formula & symmetry & case & functional & remark & result & measured \\
\hline
tetragonal perovskite PbTiO3 & - & +2% axial strain along [100] at fixed cross-section & GW (G0W0@PBEsol) & - & theoretical smallest direct gap 3.875 eV & - \\
Nb4GaSiN2 & No. 187 & - & DFT (PBEsol) & - & formation energy -0.8 eV per atom & - \\
HfSiP2 & No. 6 & - & r2SCAN meta-GGA & - & volume 17 Å³ per atom & - \\
Ba2CaPbSe4 & No. 10 & - & r2SCAN meta-GGA & without LO-TO splitting & highest zone-center phonon 181 cm⁻¹ & - \\
MnIn & No. 191 & -1% [11-20] uniaxial strain & r2SCAN meta-GGA & - & density of states within about 0.2 eV of the Fermi level 0.492 states/eV per atom; spin polarisation near the Fermi level -45.56 %; largest spin moment on one atom 3.886 μB; energy relative to the unstrained cell 0.894 meV/atom; uniaxial stress, positive in tension -1.241 GPa & - \\
InGaAl2Sb4 & P-4m2 & - & DFT (PBEsol) & - & bulk modulus 51 GPa & - \\
BaWP3 & C2/m & - & r2SCAN meta-GGA & - & formation energy -0.5 eV per atom & - \\
Al3PBi2 & No. 156 & - & PET-OMAD-S (machine-learned potential) & metallic, and in good metals electrons carry most of the heat; the lattice part leaves out scattering by electrons, so may be too high & lowest optical phonon at the zone centre (negative if imaginary) 32.02 cm⁻¹; mean lattice thermal conductivity at 300 K 6.458 W/(m K); lattice thermal conductivity across the c axis at 300 K 7.196 W/(m K); lattice thermal conductivity along the c axis at 300 K 4.981 W/(m K); mean lattice thermal conductivity at 300 K with a single isotope of each element 6.458 W/(m K) & - \\
WIr3 & No. 221 & - & HISS & - & theoretical band gap 0.0 eV & - \\
AlAsS4 & No. 82 & - & r²SCAN+D4 & - & volume 23 Å³ per atom & - \\
Rb2H2Te & No. 15 & (100) biaxial strain, ε = +1.6% & DFT (PBEsol) & - & theoretical smallest direct gap 3.132 eV & - \\
Ag2SeI4 & No. 87 & - & DFT (PBEsol) & - & volume 33 Å³ per atom & - \\
MgTlAsCl6 & No. 149 & - & DFT-LDA & - & elastic Debye temperature 165.4 K & - \\
NaCd2AlS4 & I-42m & - & r²SCAN+rVV10+SOC & - & formation energy -1.1 eV per atom & - \\
RbClF6 & R-3m & on the lattice of RbBrF6 & DFT (PBEsol) & without LO-TO splitting & highest zone-center phonon 590 cm⁻¹ & - \\
BeTe & No. 129 & - & r²SCANh & - & theoretical smallest direct gap 2.725 eV & BeTe (F-43m): smallest direct gap 4.2 eV \\